Computed values

Compound & Case & Functional & Remark & Result \\
\hline
Zr substitution for Al at the (101)[010] symmetric tilt GB in CuAl$_{2}$ (θ phase) & solute swapped for an Al atom 1.4 Å from the plane of the boundary, one per 0.92 nm² of boundary area & DFT-r2SCAN & not checked against measurements; a lower structure of the clean boundary exists & E$_{seg}$ vs. substitutional solute in bulk CuAl$_{2}$ (E$_{seg}$ < 0: segregation favored) -0.22 eV \\
Ru replacing Al at the θ-CuAl$_{2}$(001)/WC-type TaN(0001) coincidence interface (Al-terminated CuAl$_{2}$, Ta-terminated TaN) & 1 solute per 1.08 nm², 3:15 surface unit cell match, twist angle 15°, TaN strain 0.1% and -3.7% & DFT-PBEsol & not checked against measurements; an idealized interface, with no sites tried inside the TaN & ΔE$_{seg}$ for the lowest-energy segregation site, bulk CuAl$_{2}$ substitutional reference (negative = attractive) -0.99 eV \\